First-principles data

According to r²SCAN+rVV10 with HSE06 band edges, F vacancy in CH10AlFN2O6P2 (Cmcm) (in equilibrium with the phases into which the crystal would decompose) (remark: further charges may be stable) has a formation energy for E_F in the middle of the band gap of 1.87 eV.
According to r²SCAN with HSE06 band edges, P on Ga's site in GaAlP2 (R3m) (in the growth that favours it most) has a formation energy for E_F in the middle of the band gap of 1.85 eV.
According to r²SCAN+rVV10 with HSE06 band edges, a substitutional Te impurity at the I site in Sr₄BiI₅ (C2/m, No. 12) (4i site, fractional coordinates 0.33, 0, 0.15, growth regime where this defect forms most readily) (remark: further charges may be stable) has a formation energy for E_F in the middle of the band gap of 0.59 eV.
According to r²SCAN with HSE06 band edges, P on S's site in zinc-blende BeS (F-43m) (in the growth that favours it most) has a formation energy for E_F in the middle of the band gap of 1.01 eV.
At the r²SCAN with HSE06 band edges level, a Ge interstitial in CdGeP₂ chalcopyrite (at the chemical potential limit most favorable to the defect) (remark: further charges may be stable) shows a formation energy for E_F in the middle of the band gap of 3.39 eV.
At the r²SCAN with HSE06 band edges level, antisite Ga on the Hg sublattice in HgGa₄P₄Se (R3m, No. 160) (at the chemical potential limit most favorable to the defect) shows a formation energy for E_F in the middle of the band gap of 0.28 eV.
According to r²SCAN with HSE06 band edges, a vacant O site in BaAg₂O₂ (I4₁/amd, No. 141) (assuming phase equilibrium with the bulk decomposition products) has a formation energy for E_F in the middle of the band gap of 2.31 eV.
According to r²SCAN+rVV10 with HSE06 band edges, a substitutional In impurity at the Cd site in CdTe (P6₄22, No. 181) (at the chemical potential limit most favorable to the defect) has a formation energy for E_F in the middle of the band gap of 0.10 eV.
At the r²SCAN+rVV10 with HSE06 band edges level, a vacant S site in ScInS₃ (Cmc2₁, No. 36) (at (0, 0.27, 0.27) on Wyckoff site 4a, growth optimized to form this defect) (remark: further charges may be stable) shows a formation energy for E_F in the middle of the band gap of 1.98 eV.
According to r²SCAN with HSE06 band edges, Mg on Lu's site in Lu2Ti4O11 (C2/c) (in the growth that favours it most) (remark: further charges may be stable) has a formation energy for E_F in the middle of the band gap of 0.80 eV.
According to r²SCAN with HSE06 band edges, interstitial H in SnGeO4 (Cmmm) (in the growth that favours it most) has a formation energy for E_F in the middle of the band gap of -0.34 eV.
At the r²SCAN with HSE06 band edges level, Mo at an interstitial site in C-type Dy₂O₃ (at the chemical potential limit most favorable to the defect) (remark: further charges may be stable) shows a formation energy for E_F in the middle of the band gap of 3.38 eV.
According to r²SCAN with HSE06 band edges, a substitutional N impurity at the O site in Ga₂Si₂O₇ (P2₁/c, No. 14) (at (0.1, 0.21, 0.31), Wyckoff 4e, for the growth condition that minimizes the defect's E_f) (remark: further charges may be stable) has a formation energy for E_F in the middle of the band gap of 2.51 eV.
According to r²SCAN with HSE06 band edges, a vacant O site in CuNbO₃ (C2/m, No. 12) (4i site, fractional coordinates 0.13, 0, 0.44, growth regime where this defect forms most readily) (remark: further charges may be stable) has a formation energy for E_F in the middle of the band gap of 2.61 eV.
At the r²SCAN with HSE06 band edges level, antisite N on the B sublattice in Mg₈B₅N₁₀I (Imma, No. 74) (Wyckoff position 8h (0, 0.04, 0.65), at the chemical potential limit most favourable to the defect) (remark: further charges may be stable) shows a formation energy for E_F in the middle of the band gap of 3.92 eV.
According to r²SCAN with HSE06 band edges, a substitutional Si impurity at the Ga site in CuGa₃As₂Se₂ (P-4m2, No. 115) (Wyckoff 1d, x = 0, y = 0, z = 0.5, most favourable chemical potentials for this defect) has a formation energy for E_F in the middle of the band gap of 0.39 eV.
At the r²SCAN+rVV10 with HSE06 band edges level, a substitutional Al impurity at the Zn site in ordered Cd₀.₂₅Zn₀.₇₅Se (Amm2, No. 38) (at (0.5, 0.25, 0.25), Wyckoff 4e, for the growth condition that minimizes the defect's E_f) shows a formation energy for E_F in the middle of the band gap of -0.26 eV.
At the r²SCAN+rVV10 with HSE06 band edges level, a substitutional Li impurity at the Mg site in BaMgTe₂ (Pnma, No. 62) (at the chemical potential limit most favorable to the defect) (remark: further charges may be stable) shows a formation energy for E_F in the middle of the band gap of -0.32 eV.
According to r²SCAN+rVV10 with HSE06 band edges, H at an interstitial site in Ba₆Te₃SeS₂ (C2/m, No. 12) (at the chemical potential limit most favorable to the defect) has a formation energy for E_F in the middle of the band gap of 1.53 eV.
At the r²SCAN with HSE06 band edges level, Cu at an interstitial site in beta-Ga₂O₃ (at the chemical potential limit most favorable to the defect) shows a formation energy for E_F in the middle of the band gap of 1.79 eV.
At the r²SCAN with HSE06 band edges level, a Si interstitial in Ca₄SiN₄ (P2₁/c, No. 14) (at the chemical potential limit most favorable to the defect) (remark: further charges may be stable) shows a formation energy for E_F in the middle of the band gap of 3.15 eV.
According to r²SCAN+rVV10 with HSE06 band edges, a substitutional N impurity at the Se site in ordered Mg₀.₂₅Cd₀.₂₅Zn₀.₅Se (I-42m, No. 121) (at the chemical potential limit most favorable to the defect) (remark: further charges may be stable) has a formation energy for E_F in the middle of the band gap of 2.12 eV.
According to r²SCAN with HSE06 band edges, a substitutional N impurity at the S site in ordered Mg₀.₂₅Zn₀.₇₅S (I-42m, No. 121) (at the chemical potential limit most favorable to the defect) (remark: further charges may be stable) has a formation energy for E_F in the middle of the band gap of 1.64 eV.
At the r²SCAN+rVV10 with HSE06 band edges level, a substitutional P impurity at the S site in ZrS₂ (P6₃mc, No. 186) (2b site at fractional coordinates 1/3, 2/3, 0.38, optimal growth conditions for forming this defect) shows a formation energy for E_F in the middle of the band gap of 1.79 eV.
At the r²SCAN with HSE06 band edges level, a substitutional Ga impurity at the Ge site in Al₆Ge₅ (R-3c, No. 167) (at (0.35, 0, 0.25), Wyckoff 18e, for the growth condition that minimizes the defect's E_f) shows a formation energy for E_F in the middle of the band gap of 0.22 eV.
According to r²SCAN with HSE06 band edges, Pr on La's site in BaLa2O4 (Fd-3m) (in the growth that favours it most) has a formation energy for E_F in the middle of the band gap of 0.03 eV.
At the r²SCAN with HSE06 band edges level, a substitutional vanadium impurity at the Li site in antifluorite Li₂O (at the chemical potential limit most favorable to the defect) shows a formation energy for E_F in the middle of the band gap of 2.34 eV.
According to r²SCAN with HSE06 band edges, a substitutional As impurity at the Se site in AgCu₂PSe₄ (I-42m, No. 121) (at the chemical potential limit most favorable to the defect) has a formation energy for E_F in the middle of the band gap of 1.02 eV.
At the r²SCAN with HSE06 band edges level, a substitutional Cl impurity at the O site in La₂Ti₂O₇ (P2₁, No. 4) (at (0.4, 0.76, 0.06) on Wyckoff site 2a, growth optimized to form this defect) (remark: further charges may be stable) shows a formation energy for E_F in the middle of the band gap of -0.05 eV.
According to r²SCAN with HSE06 band edges, a F interstitial in ScInF₄ (C2/c, No. 15) (at the chemical potential limit most favorable to the defect) has a formation energy for E_F in the middle of the band gap of 0.04 eV.
At the r²SCAN with HSE06 band edges level, a substitutional Cl impurity at the O site in γ-TeO₂ (P2₁2₁2₁, No. 19) (at (0.17, 0.25, 0.22) on Wyckoff site 4a, growth optimized to form this defect) shows a formation energy for E_F in the middle of the band gap of 1.10 eV.
At the r²SCAN with HSE06 band edges level, As on Cu's site in KCu4AsS4 (P21) (site 2a at 0.42 0.12 0.87, in the growth that favours it most) (remark: further charges may be stable) shows a formation energy for E_F in the middle of the band gap of 2.09 eV.